Computed values

BaAl4S7 (Pmn21), interstitial S, in the growth that favours it most by r2SCAN with HSE06 band edges => ΔE_f(q = +2) with the Fermi energy at the VBM -0.06 eV, ΔE_f(q = +1) with the Fermi energy at the VBM 0.58 eV, ΔE_f(q = 0) with the Fermi energy at the VBM 1.45 eV, ΔE_f(q = -1) with the Fermi energy at the VBM 4.45 eV, ΔE_f(q = -2) with the Fermi energy at the VBM 6.92 eV
Sr₆YAl(BO₃)₆ (No. 148), Zr-for-Y substitution (Zr_Y) by r2SCAN with HSE06 band edges => charge-state transition level (-2/-3) referenced to the VBM 6.23 eV, charge-state transition level (-2/-3) under the CBM 0.59 eV
BaGa₂As₂ (No. 14), N-for-As substitution (N_As), 4e Wyckoff site, (x, y, z) = (0.29, 0.11, 0.97) by r2SCAN+rVV10 with HSE06 band edges (remark: further charges may be stable) => zero-phonon line for hole capture in charge state -2 1.33 eV, relaxation energy for hole capture in charge state -2 0.37 eV, ⟨ħω⟩ (h⁺ capture, initial q = -2) 20 meV, lower-bound Huang-Rhys factor for capture of a hole by the defect with charge -2 18.7, crossing-point barrier for nonradiative multiphonon hole capture by the center in charge state -2 0.61 eV, free-to-bound emission peak (radiative hole capture, initial q = -2) 0.95 eV
Na₃DyCl₆ (No. 14), interstitial Cl (Clᵢ), in the growth regime where the defect forms most readily by r2SCAN+rVV10 with HSE06 band edges (remark: further charges may be stable) => ΔE_f(q = +1) with the Fermi energy at the VBM 0.37 eV, ΔE_f(q = 0) with the Fermi energy at the VBM 2.22 eV, ΔE_f(q = -1) with the Fermi energy at the VBM 3.89 eV
antifluorite disodium sulfide (No. 225), Ni-for-Na substitution (Ni_Na) by r2SCAN with HSE06 band edges => number of unpaired spins in charge state +2 3, number of unpaired spins in charge state +1 2, number of unpaired spins in charge state 0 1, number of unpaired spins in charge state -1 0.00
rocksalt titanium mononitride(110) slab, terminated by TiN over TiN by r2SCAN => direction-averaged surface stress (tensile positive) 1.5 N/m
NbSe3 (P21/m), (100) surface, ending in Se over Se by r2SCAN+rVV10 => WF 4.45 eV
calcium monophosphide (No. 189), Ge-for-P substitution (Ge_P), Wyck. 4h, x/a = 1/3, y/b = 2/3, z/c = 0.2 by r2SCAN with HSE06 band edges => emission FWHM at room temperature for hole capture in charge state -1 0.27 eV
Mg₅Pd₁₀Si₁₆(111) slab (No. 216), terminated by 3 Pd over 3 Si and, on the other side, terminated by MgSi₆ over Mg by r2SCAN => average surface energy 1.10 J/m^2, mean surface stress (f_xx + f_yy)/2 (tension positive) 1.1 N/m
ordered InAs₀.₈₇₅P₀.₁₂₅ (No. 216), interstitial P (Pᵢ) by r2SCAN+rVV10 with HSE06 band edges => zero-phonon line for hole capture in charge state 0 0.32 eV, relaxation energy for hole capture in charge state 0 0.31 eV
VS2 (P-6m2) by r2SCAN+rVV10 => electron affinity (EA) of a single layer 5.82 eV, monolayer total magnetic moment 1 μB per formula unit, layer thickness between outermost atomic planes 2.96 Å, strain ε of the layer when freed from the bulk 0.0 %, bulk interlayer spacing 6.60 Å, shortest interlayer contact 3.64 Å
TiTaN2 (P4/mmm), (110) surface, ending in TiTaN2 over TiTaN2 by r2SCAN => perpendicular relaxation of the outermost tantalum atoms away from the slab's central plane -0.14 Å, perpendicular relaxation of the outermost nitrogen atoms away from the slab's central plane 0.13 Å, perpendicular relaxation of the outermost titanium atoms away from the slab's central plane -0.15 Å
zircon-type ZrSiO₄, complex formed by a vacant Si site and a H interstitial defect (Va_Si–Hᵢ) by PBE0 (remark: v_Si can rearrange into a lower defect) => binding energy (positive means attraction) for Va_Si⁻⁴ + Hᵢ⁺¹ → (Va_Si-Hᵢ)⁻³ 3.62 eV
SbSe2 (C2/m), (111) surface, ending in Se over Se and Sb by r2SCAN+rVV10 => calculated surface gap 0.91 eV
Al₃O₃N(001) slab (No. 62), terminated by a half-occupied layer of Al₂O₄ over Al by r2SCAN => specific surface energy 1.92 J/m^2
Sc6GeS5 (C2/m) by r2SCAN => nearest-neighbour Sc–Ge distance 2.62 Å, nearest-neighbour Sc–S distance 2.63 Å